{"formula": "Ru", "sg": "Fm-3m", "xc": "PBEsol", "density of states within about 0.2 eV of the Fermi level [states/eV per atom]": 1.045, "mean Fermi velocity [10⁵ m/s]": 6.956, "shear modulus (Hill average) [GPa]": 208.4, "Young's modulus (Hill average) [GPa]": 520.3, "energy relative to the hcp structure [meV/atom]": 113.0, "Poisson's ratio (Hill average)": 0.248, "experiment": "Ru (P63/mmc): shear modulus 172.7 GPa, Young's modulus 414 GPa (annealed); Ru (hcp, P63/mmc): Poisson's ratio 0.25"}
{"formula": "AlBNAs", "sg": "P-6m2", "xc": "PBE+D3(BJ)", "remark": "doubtful", "shear modulus (Hill average) [GPa]": 48.83, "Young's modulus (Hill average) [GPa]": 121.6, "elastic constant C11 [GPa]": 411.4, "elastic constant C12 [GPa]": 148.9, "elastic constant C13 [GPa]": 2.42, "elastic constant C33 [GPa]": 32.63}